LiNiU2S5 (space group Cmc21) by r2SCAN meta-GGA -> mean atomic volume 19 Å^3/atom
WOF3 (space group P212121) by r2SCAN+U -> ΔEf -2.6 eV atom⁻¹
orthorhombic SrCo3(PO4)3 (space group Imma) by r2SCAN+U -> shortest P–O bond length 1.52 Å, shortest Co–O bond length 1.95 Å, shortest Sr–O bond length 2.64 Å
type III KGdP4O12 by r2SCAN meta-GGA -> bulk modulus 53 GPa
Pd2PtBi6 (space group P-31m) by r2SCAN+rVV10 -> reflectivity for light of wavelength 450 nm 70 %, reflectivity for light of wavelength 550 nm 69 %, reflectivity for light of wavelength 633 nm 70 %, reflectivity for light of wavelength 650 nm 71 %
orthorhombic GaBF4 (space group Pnma) by r2SCAN shifted to the HSE06 gap -> refractive index na at 589 nm 1.58, refractive index for 589 nm light polarised parallel to the b-axis 1.58, c-axis refractive index at 589 nm 1.57
trigonal lithium barium phosphate (space group P31c) by r2SCAN meta-GGA -> bulk modulus 74 GPa
orthorhombic Sr2PtIrN2 (space group Pmmm) by r2SCAN meta-GGA -> Sr 4d PDOS at EF (states/eV/Sr atom) 0.16, Pt 5d PDOS at EF (states/eV/Pt atom) 0.35, Ir 5d PDOS at EF (states/eV/Ir atom) 0.40, N 2p PDOS at EF (states/eV/N atom) 0.25
Cd2MnBr6 (space group P-31m) by r2SCAN+U+rVV10 shifted to the HSE06 gap -> refractive index perpendicular to the c axis at 589 nm 2.05, c-axis refractive index at 589 nm 2.01
tetragonal Fe3Pd12Au (space group P4/mmm) by r2SCAN meta-GGA -> D(EF) 0.65 per eV per atom
Ge7Si9 (space group P1) by r2SCAN meta-GGA -> electron m* at 27° relative to [110] 0.30 m_e, electron m* at 10° relative to [1−11] 0.33 m_e, electron m* at 5° relative to [011] 0.42 m_e
langbeinite-type Ba2Zr2Si3O12 by r2SCAN meta-GGA -> electron band mass 1.80 m_e